[HSE06] c-Si, defect pair of a substitutional nitrogen impurity and a substitutional germanium impurity, most stable geometry for each charge state: relaxation volume of the defect with charge 0 = -17.3 Å3, rate of change of formation energy with (001) in-plane biaxial tensile strain at charge 0 = 133 meV/%, minimum ∂E_form/∂ε over orientations, uniaxial tension along [110] with lateral relaxation, charge state 0 = 5 meV/%, dE_f/dε for uniaxial stress ∥ [110] (ε > 0 in tension, q = 0, max. over orientations) = 120 meV/%
[r2SCAN] 4H-SiC (space group P63mc), Cl on C's site next to interstitial F, in its lowest form at each charge (remark: not checked against measurements): relaxation volume ΔV_rel of the +2 charge state, Fermi energy at the valence band edge = 18.0 Å3, relaxation volume at charge +2, Fermi level at the bottom of the conduction band = 18.8 Å3, ∂E^f/∂ε_biax, (001) plane, tensile ε > 0, q = +2, E_F = VBM = -540 meV/%, rate of change of the formation energy with uniaxial-stress tensile strain along [100], q = +2, Fermi energy at the valence band edge, lowest value over orientations = -235 meV/%, formation energy change per unit tensile strain under [100] uniaxial stress, highest value over orientations, q = +2, E_F at the valence band maximum = -178 meV/%
[r2SCAN] wurtzite GaN (space group P6_3mc, #186), defect pair of a nitrogen vacancy and germanium at the gallium position, most stable geometry for each charge state (remark: the pair may not be bound; not checked against measurements): relaxation volume ΔV_rel of the +2 charge state, Fermi energy at the valence band edge = 1.8 Å3, relaxation volume at charge +2, Fermi level at the bottom of the conduction band = 13.2 Å3, ∂E^f/∂ε_biax, (001) plane, tensile ε > 0, q = +2, E_F = VBM = -80 meV/%, rate of change of the formation energy with uniaxial-stress tensile strain along [100], q = +2, Fermi energy at the valence band edge, lowest value over orientations = -34 meV/%, formation energy change per unit tensile strain under [100] uniaxial stress, highest value over orientations, q = +2, E_F at the valence band maximum = -23 meV/%
[HSE06] ordered Hf0.5Zr0.5O2 (space group Pc, #7), silicon at the hafnium position, alloy with ordered site occupancies, energetically preferred defect structure taken separately for each charge (remark: not checked against measurements): relaxation volume ΔV_rel of the +1 charge state, Fermi energy at the valence band edge = 6.2 Å3, relaxation volume at charge +1, Fermi level at the bottom of the conduction band = 7.9 Å3
[HSE06] θ-Al2O3 (space group C2/m, #12), defect pair of the hydrogen interstitial and magnesium at the aluminum position, most stable geometry for each charge state (remark: the pair may not be bound; not checked against measurements): relaxation volume ΔV_rel of the -2 charge state, Fermi energy at the valence band edge = 11.4 Å3, relaxation volume at charge -2, Fermi level at the bottom of the conduction band = -3.1 Å3, ∂E^f/∂ε_biax, (001) plane, tensile ε > 0, q = -2, E_F = VBM = -199 meV/%, strain coefficient of the formation energy for uniaxial stress along [100], tension positive, charge state q = -2, E_F = VBM = -74 meV/%
[PBEsol] HfO2 (space group Pca2_1, #29), manganese interstitial, in the energetically most favorable arrangement on its migration route (remark: a rival form or path lies close; not checked against measurements): relaxation volume of the defect with charge 0 = 9.3 Å3
[r2SCAN] wurtzite AlN (space group P63mc), Ge on Al's site next to a vacancy of Al, in its lowest form at each charge (remark: not checked against measurements): relaxation volume of the defect with charge 0 = 3.6 Å3, rate of change of formation energy with (001) in-plane biaxial tensile strain at charge 0 = -82 meV/%, minimum ∂E_form/∂ε over orientations, uniaxial tension along [100] with lateral relaxation, charge state 0 = -40 meV/%, dE_f/dε for uniaxial stress ∥ [100] (ε > 0 in tension, q = 0, max. over orientations) = -9 meV/%
[HSEsol] C (space group Fd-3m), interstitial H, in its lowest form at each charge: relaxation volume of the defect with charge 0 = 4.8 Å3, rate of change of formation energy with (001) in-plane biaxial tensile strain at charge 0 = -252 meV/%, minimum ∂E_form/∂ε over orientations, uniaxial tension along [110] with lateral relaxation, charge state 0 = -233 meV/%, dE_f/dε for uniaxial stress ∥ [110] (ε > 0 in tension, q = 0, max. over orientations) = -17 meV/%
[HSE06] monoclinic ZrO2 (space group P2_1/c, #14), defect pair of a zirconium vacancy and tantalum at the zirconium position, in the energetically most favorable arrangement on its migration route (remark: a rival form or path lies close; not checked against measurements): relaxation volume ΔV_rel of the -3 charge state, Fermi energy at the valence band edge = 2.1 Å3, relaxation volume at charge -3, Fermi level at the bottom of the conduction band = 3.8 Å3
[HSE06] CuAu-I ordered In0.5Ga0.5As (space group P-4m2, #115), defect pair of the hydrogen interstitial and an indium vacancy, alloy with ordered site occupancies, energetically preferred defect structure taken separately for each charge (remark: not checked against measurements): relaxation volume ΔV_rel of the -2 charge state, Fermi energy at the valence band edge = -17.9 Å3, relaxation volume at charge -2, Fermi level at the bottom of the conduction band = -51.1 Å3, ∂E^f/∂ε_biax, (001) plane, tensile ε > 0, q = -2, E_F = VBM = 174 meV/%, formation energy change per unit tensile strain under uniaxial stress along [100] (tetragonal axes), lowest value over orientations, q = -2, E_F at the valence band maximum = 77 meV/%, maximum strain derivative of the defect formation energy over orientations, uniaxial tension along [100] of the tetragonal cell, charge state -2, Fermi level at the VBM = 94 meV/%
[HSE06] InGaZnO4 (space group P2/m, #10), defect pair of the fluorine interstitial and tin at the gallium position, ordered cation arrangement, most stable geometry at each charge q (remark: not checked against measurements): relaxation volume of the defect with charge 0 = 14.3 Å3, rate of change of formation energy with (001) in-plane biaxial tensile strain at charge 0 = -186 meV/%, strain derivative of the defect formation energy under uniaxial tension along [100], charge state 0 = -57 meV/%
[r2SCAN] theta-CuAl2 (space group I4/mcm), Au on Cu's site (remark: not checked against measurements): relaxation volume = 9.2 Å3, strain derivative of the formation energy under tensile biaxial strain in the (001) plane = -59 meV/%, strain derivative of the defect formation energy under uniaxial tension along [100] = -19 meV/%
[HSEsol] quartz (SiO2) (space group P3_221, #154), cadmium at the silicon position, most stable geometry for each charge state (remark: not checked against measurements): relaxation volume ΔV_rel of the -2 charge state, Fermi energy at the valence band edge = 22.3 Å3, relaxation volume at charge -2, Fermi level at the bottom of the conduction band = -11.1 Å3, ∂E^f/∂ε_biax, (001) plane, tensile ε > 0, q = -2, E_F = VBM = -100 meV/%, rate of change of the formation energy with uniaxial-stress tensile strain along [100], q = -2, Fermi energy at the valence band edge, lowest value over orientations = -67 meV/%, formation energy change per unit tensile strain under [100] uniaxial stress, highest value over orientations, q = -2, E_F at the valence band maximum = 1 meV/%
[r2SCAN] fluorite-type CoSi2 (space group Fm-3m), interstitial O, in the lowest form on its migration path (remark: not checked against measurements): relaxation volume = 10.2 Å3
[DD-r²SCAN] beta-Si3N4, tin at the silicon position, most stable geometry for each charge state (remark: not checked against measurements): relaxation volume of the defect with charge 0 = 11.4 Å3, rate of change of formation energy with (001) in-plane biaxial tensile strain at charge 0 = -282 meV/%, minimum ∂E_form/∂ε over orientations, uniaxial tension along [100] with lateral relaxation, charge state 0 = -103 meV/%, dE_f/dε for uniaxial stress ∥ [100] (ε > 0 in tension, q = 0, max. over orientations) = -62 meV/%